Relaxed structures from a DFT study of N on O's site next to a vacancy of La in La2O3 (P-3m1); on the O site with 6 La at a mean 2.73 Å

They can include metastable forms, forms that only their symmetry keeps from distorting, and reference structures, such as a clean host or a free molecule. Many lattices were held, and may come from another functional. Learned potentials proposed many of the starting structures, and made any amorphous part.

A supercell with the defect (47 La, 1 N and 71 O atoms, charge -3, net moment 1 μB), relaxed in HSE06:
119
Lattice="0 13.6321 0 11.8057 -6.816 0 0 -6.816 -12.254" pbc="T T T"
O 3.987 -6.832 -12.222
O 7.893 -6.726 -12.248
O 11.788 -6.717 -12.236
O 5.853 -3.455 -12.24
O 1.954 -3.396 -12.227
O 9.835 -3.425 -12.249
O 3.866 -0.022 -12.212
O 5.91 3.414 -12.209
O 9.855 -9.865 -12.138
O 7.623 -0.172 -12.124
N 0.209 6.706 -12.113
La 11.798 -11.319 -10.783
La 5.867 -7.962 -10.751
La 9.813 -1.081 -10.808
La 7.863 2.304 -10.798
La 9.84 -7.928 -10.709
La 3.949 -4.56 -10.735
La 7.891 -4.556 -10.705
La 11.778 -4.547 -10.705
La 1.993 -1.137 -10.74
La 5.926 -1.137 -10.736
La 3.914 2.26 -10.739
La 1.927 5.694 -10.746
O 9.818 1.204 -10.151
O 7.844 -9.059 -10.065
O 5.923 -5.692 -10.058
O 1.972 -5.646 -10.054
O 3.937 -2.31 -10.075
O 7.887 -2.311 -10.05
O 11.766 -2.294 -10.053
O 5.893 1.166 -10.076
O 3.882 4.53 -10.098
O 9.838 -5.636 -10.02
O 0.026 -2.222 -10.04
O 1.945 1.139 -10.05
O 5.822 -7.989 -8.351
O 9.825 -1.034 -8.392
O 11.799 -11.336 -8.322
O 3.949 -4.56 -8.282
O 2.042 -1.153 -8.326
O 5.917 -1.124 -8.281
O 3.927 2.27 -8.29
O 7.859 2.293 -8.339
O 1.942 5.698 -8.289
O 9.834 -7.92 -8.209
O 7.886 -4.559 -8.209
O 11.787 -4.548 -8.205
La 3.972 -2.294 -7.655
La 11.738 -2.24 -7.655
La 5.91 1.15 -7.662
La 9.825 1.195 -7.691
La 3.882 4.535 -7.659
La 1.955 7.973 -7.659
La 5.916 -5.729 -7.628
La 7.922 -2.253 -7.647
La 0.036 -2.228 -7.639
La 1.954 1.104 -7.625
La 7.829 4.581 -7.647
La 9.837 -5.67 -7.499
O 9.833 -3.089 -6.264
O 7.606 -6.969 -6.244
O 0.249 -0.134 -6.237
O 2.011 -3.429 -6.144
O 5.905 -3.412 -6.076
O 3.983 -0.019 -6.11
O 7.887 0.069 -6.141
O 11.783 0.063 -6.135
O 1.985 3.423 -6.087
O 5.874 3.39 -6.125
O 9.82 3.402 -6.104
O 3.908 6.784 -6.114
O 9.833 -5.664 -4.842
La 9.844 -7.99 -4.581
La 3.946 -4.559 -4.605
La 7.824 -4.504 -4.571
La 2.011 -1.153 -4.649
La 5.912 -1.127 -4.606
La 9.841 -1.078 -4.648
La 0.048 2.302 -4.583
La 3.95 2.268 -4.617
La 7.875 2.291 -4.613
La 1.965 5.677 -4.605
La 5.873 5.663 -4.635
La 0.003 9.084 -4.628
O 3.981 -2.3 -3.951
O 7.893 -2.223 -3.994
O 11.787 -2.235 -4.001
O 2.002 1.11 -4.013
O 9.837 1.19 -3.954
O 7.841 4.558 -3.988
O 5.89 7.919 -3.981
O 1.974 7.95 -3.956
O 0.045 11.352 -4.022
O 5.914 1.138 -3.947
O 3.901 4.525 -3.943
O 7.734 -4.449 -2.26
O 0.144 2.345 -2.279
O 9.861 5.527 -2.274
O 2.013 -1.156 -2.223
O 5.927 -1.136 -2.153
O 9.844 -1.089 -2.218
O 3.94 2.266 -2.173
O 7.867 2.308 -2.178
O 1.944 5.675 -2.16
O 5.873 5.666 -2.188
O 0.013 9.093 -2.199
O 3.959 9.068 -2.157
La 1.942 1.135 -1.567
La -0.001 11.375 -1.568
La 3.956 -2.286 -1.522
La 7.933 -2.296 -1.535
La 11.751 -2.319 -1.538
La 5.927 1.152 -1.502
La 9.839 1.166 -1.511
La 3.92 4.535 -1.513
La 7.905 4.608 -1.535
La 5.976 7.938 -1.532
La 1.959 7.953 -1.504
O 1.996 10.178 -0.008
